DFT results

Mo3Zr3P2S in P-62m | PBE | volume: 15.9 Å3/atom
Ga2ErEu3 in Pmc21 | r2SCAN | volume: 28.8 Å3/atom
Sr2Ge2SeS3 in Cc | r2SCAN | volume: 24.7 Å3/atom
Ca4C3H4 in C2/m | r2SCAN+rVV10 | volume: 13.5 Å3/atom
SnIr2Te4 in Fd-3m | r2SCAN+rVV10 | volume: 27.8 Å3/atom
Sn8P7S in Fm-3m | r2SCAN | volume: 21.8 Å3/atom
CuYTe2 in P21/m | r2SCAN+D4 | volume: 27.6 Å3/atom
W2CuK3O8 in P-1 | r2SCAN | volume: 17.2 Å3/atom
GaIr2Ge3 in P-4m2 | r2SCAN | volume: 17.2 Å3/atom
Ge2Te3Br4 in P-3m1 | r2SCAN+D4 | volume: 31.8 Å3/atom
lithium yttrium bromide (Li3YBr6) in C2/m | r2SCAN+rVV10 | volume: 25.6 Å3/atom
Cu2SrP4 in I4/mmm | PBE | volume: 18.8 Å3/atom